Simulation summary

r2SCAN run on rhombohedral MoCrCN [R3m] finished: volumetric mass density = 7.55 g/cm³, E_compound − E_competing phases = 123 meV atom⁻¹, cohesion energy = 5.77 eV atom⁻¹, density of states at the Fermi energy = 0.18 per eV per atom
r²SCAN+rVV10 run on BiHfTaS6 [R3] finished: volumetric mass density = 6.07 g/cm³, E_compound − E_competing phases = 28 meV atom⁻¹, cohesion energy = 5.12 eV atom⁻¹
r2SCAN run on tetragonal Ba2YTi3O8 [P4/mmm] finished: volumetric mass density = 5.88 g/cm³, E_compound − E_competing phases = 27 meV atom⁻¹, cohesion energy = 6.52 eV atom⁻¹, density of states at the Fermi energy = 0.29 per eV per atom
r2SCAN run on monoclinic Ti4C2N [P2/c] finished: net magnetization = 0.00 μB/atom
r2SCAN run on monoclinic BaMn2N2 [P2_1/c] finished: volumetric mass density = 5.41 g/cm³, E_compound − E_competing phases = 42 meV atom⁻¹, cohesion energy = 4.25 eV atom⁻¹
r²SCAN+U run on monoclinic Fe(HF2)F2 [Cc] finished: ΔE_f = -2.26 eV atom⁻¹
r²SCAN+rVV10 run on Ba2ScGaTe5 [Cmc21] finished: volumetric mass density = 5.54 g/cm³, E_compound − E_competing phases = 6 meV atom⁻¹, cohesion energy = 4.16 eV atom⁻¹
PBE run on TiAl3-type TaGa3 finished: volumetric mass density = 10.09 g/cm³, E_compound − E_competing phases = 7 meV atom⁻¹, cohesion energy = 4.16 eV atom⁻¹, density of states at the Fermi energy = 0.21 per eV per atom
r2SCAN run on rhombohedral potassium isocyanate [R3m] finished: atomic volume = 19.8 Å^3/atom
r²SCAN+U run on rhombohedral CoAlO3 [R32], no spin finished: bulk elastic modulus = 265 GPa
PBE run on Ta4B2O13 [P-1] finished: ΔE_f = -2.69 eV atom⁻¹
r2SCAN run on monoclinic Li2CuHfO4 [C2/m] finished: largest local moment = 0.60 Bohr magnetons, magnetisation μ_0M = 0.00 T, ferromagnetic stabilization energy relative to the lowest competing magnetic order = -58.5 meV per magnetic atom
r2SCAN run on RbNb2O4 [Pmm2] finished: volumetric mass density = 5.21 g/cm³, E_compound − E_competing phases = 14 meV atom⁻¹, cohesion energy = 6.14 eV atom⁻¹, density of states at the Fermi energy = 0.30 per eV per atom
r2SCAN run on tetragonal Mg2Pt [I4/mcm] finished: net magnetization = 0.00 μB/atom
r²SCANh run on rhombohedral dinickel trioxide [R-3] finished: theoretical electronic band gap = 1.85 eV
r²SCAN+U run on orthorhombic MnPa2O6 [Cmcm] finished: volumetric mass density = 9.00 g/cm³, E_compound − E_competing phases = 5 meV atom⁻¹
r2SCAN run on MgIn2SnSb4 [I-42m] finished: atomic volume = 35.0 Å^3/atom
r²SCAN+rVV10 run on monoclinic ordered W0.5Mo0.5S2 [Pm] finished: atomic volume = 18.1 Å^3/atom
r2SCAN run on tetragonal Rb3CuF5 [P4/mbm] finished: atomic volume = 18.3 Å^3/atom
r2SCAN run on RbLi2YF6 [Pmma] finished: atomic volume = 13.4 Å^3/atom
r2SCAN run on hexagonal TiRh6Si4 [P-6m2] finished: atomic volume = 13.8 Å^3/atom
r2SCAN run on orthorhombic lithium metaphosphate [Pbcn] finished: volumetric mass density = 2.75 g/cm³, E_compound − E_competing phases = -63 meV atom⁻¹, cohesion energy = 5.15 eV atom⁻¹ [measured: LiPO3 (monoclinic, P2/c): density 2.461 g/cm³]
r²SCAN+rVV10 run on triclinic TlSeO3F [P-1] finished: theoretical E_g (direct) = 3.64 eV
PBE run on rhombohedral CGT [R-3] finished: ΔE_f = -0.16 eV atom⁻¹